SOGGA gives InHg2AgS4 (space group I-42m) (+1% uniaxial strain along [001]) an energy difference ΔE with respect to the unstrained lattice of 0.181 meV atom⁻¹ and a σ_uniaxial (tensile > 0) of 0.249 GPa.
mBEEF predicts that Ag8BC3 (space group Pm-3m) has a DOS within ~0.4 eV of EF of 0.484 states/eV per atom.
HSE06 hybrid DFT predicts that GaZnNiSr (space group R3m) (on the lattice of SrAgZnGa) has a calculated Eg of 0.0 eV.
MACE-MPA-0 (machine-learned potential) predicts that AuZnSr4 (space group P4/mmm) has a ΔHf of -0.3 eV atom⁻¹.
r²SCAN+D3(BJ) gives As2SSe2 (space group R-3m) a mh* (harmonic average over directions) of 0.481 m_e.
TASK gives Hg2Cd3SeTe4 (space group R3m) a mh* (harmonic average over directions) of 0.138 m_e.
r2SCAN meta-GGA predicts that Al2Ga2BP5 (space group R3m) (+1.5% biaxial strain in the (10-10) plane) has a lattice parameter c of 46.95 Å, a D_calc of 3.122 g cm⁻³, an average nearest-neighbor distance of 2.251 Å, a minimum first-shell distance around P of 1.989 Å, a largest P–ligand distance in the first coordination shell of 2.387 Å and a lattice strain Δd/d0 of the (10-10) planes of -0.893 %.
DFT-LDA predicts that GaZnSrBa (space group R3m) has a DOS within ~0.2 eV of EF of 0.971 states/eV per atom and an average electron speed at the Fermi level of 2.500 10⁵ m/s.